Calculated properties

- porous OSG (SiCOH) with CH3/Si = 2/3 (Si<sub>27</sub>C<sub>18</sub>O<sub>45</sub>H<sub>54</sub> cell), reaction Si-CH3 + HF → Si-F + CH4 of one molecule with one Si-CH3 bond, a single typical 1.84 Å bond between the attacked Si (bound to 3 O, 1 C) and the leaving C (bound to 3 H, 1 Si, angles to the bond 110°, 111°, 112°): rev-vdW-DF2 on r2SCAN+rVV10 geometries (remark: not checked against measurements; the glass is a bond-switching model) encounter complex energy relative to the infinitely separated molecule and glass -0.46 eV
- hydrogenated amorphous silicon carbonitride (SiCN:H) with 39% H (modelled as Si36N22C28H54), reaction Si-CH3 + HBr → Si-Br + CH4 of one molecule with one Si-CH3 bond, at one 1.87 Å bond picked for a low product, with the attacked Si bonded to 2 N and 2 C, and the leaving C to 3 H and 1 Si at angles of 110°, 111° and 113° to the bond: r2SCAN on r2SCAN+rVV10 geometries (remark: not checked against measurements; the glass is a bond-switching model) encounter complex energy relative to the infinitely separated molecule and glass 0.63 eV